Q: What does r2SCAN+rVV10 give for a free-standing ZrO2 slab (parent phase: polar orthorhombic Pca21, orientation: (111), cation layers: 5) (polar axis along c, 4 HF adsorbed on each surface per 46 Å² cell) (remark: not checked against measurements)?
A: The mean bond length of F bound to 1 cation (at the polarization's negative face) is 1.97 Å, the mean Bader charge of F bound to 1 cation (at the polarization's negative face) is -0.73 e, the mean bond length of F bound to 2 cations (at the polarization's negative face) is 2.13 Å, the mean Bader charge of F bound to 2 cations (at the polarization's negative face) is -0.77 e, the mean bond length of O bound to 3 cations (at the polarization's negative face) is 2.11 Å and the mean Bader charge of O bound to 3 cations (at the polarization's negative face) is -1.31 e.

Q: What does r2SCAN+rVV10 give for an unsupported (-101) nanosheet comprising 8 cationic layers of m-HfO2 (P21/c) (each face losing 3 O per 35 Å² and gaining 2 F for every O lost) (remark: not checked against measurements)?
A: The mean bond length of F bound to 1 cation (at the surface) is 1.89 Å, the mean Bader charge of F bound to 1 cation (at the surface) is -0.67 e, the mean bond length of F bound to 2 cations (at the surface) is 2.12 Å, the mean Bader charge of F bound to 2 cations (at the surface) is -0.74 e, the mean bond length of O bound to 3 cations (at the surface) is 2.06 Å and the mean Bader charge of O bound to 3 cations (at the surface) is -1.27 e.

Task: estimate the r2SCAN+rVV10 result for an unsupported (-111) nanosheet comprising 5 cationic layers of m-Hf0.5Zr0.5O2 (P21/c) (ordering: alternating Hf/Zr planes, surface substitution: O → 2 F, substitutions per face per cell: 1, cell area: 44 Å²) (remark: not checked against measurements).
Answer: mean bond length of F bound to 1 cation (at the face with the higher vacuum level) 2.03 Å, mean Bader charge of F bound to 1 cation (at the face with the higher vacuum level) -0.77 e, mean bond length of F bound to 2 cations (at the face with the higher vacuum level) 2.14 Å, mean Bader charge of F bound to 2 cations (at the face with the higher vacuum level) -0.76 e, mean bond length of O bound to 3 cations (at the face with the higher vacuum level) 2.13 Å and mean Bader charge of O bound to 3 cations (at the face with the higher vacuum level) -1.31 e